DFT results

r2SCAN+rVV10 run on LiPbP [P63/mmc] finished: D_calc = 6.57 g cm⁻³, signed distance to the hull of all other phases (positive above) = 124 meV per atom, cohesive energy per atom = 3.04 eV per atom, D(EF) = 0.05 per eV per atom
DFT (r2SCAN) run on LiCaF3 [Pm-3m] finished: D_calc = 3.42 g cm⁻³, signed distance to the hull of all other phases (positive above) = 158 meV per atom, cohesive energy per atom = 4.92 eV per atom
DFT (r2SCAN) run on LiV3Au2H4 [P4/mmm], ISPIN = 1 finished: D_calc = 9.58 g cm⁻³, cohesive energy per atom = 3.37 eV per atom, D(EF) = 0.664 per eV per atom
DFT (r2SCAN) run on ThIrSi2 [Cmcm] finished: D_calc = 10.62 g cm⁻³, signed distance to the hull of all other phases (positive above) = -9 meV per atom, cohesive energy per atom = 6.65 eV per atom, D(EF) = 0.40 per eV per atom
r2SCAN+rVV10 run on Na2RuONCl5 [Pmn21] finished: D_calc = 2.72 g cm⁻³, cohesive energy per atom = 3.58 eV per atom
r2SCAN+rVV10 run on K4Po3 [P63mc] finished: D_calc = 4.08 g cm⁻³, signed distance to the hull of all other phases (positive above) = 84 meV per atom, cohesive energy per atom = 2.47 eV per atom
optB86b-vdW run on ZnIn2Se4 [Amm2] finished: D_calc = 5.30 g cm⁻³, signed distance to the hull of all other phases (positive above) = 35 meV per atom; vs measured: ZnIn2Se4 (I-4): density = 5.36 g/cm³ (direct experimental density, not x-ray)
PBE+D3 run on YSbI6 [P312] finished: D_calc = 4.91 g cm⁻³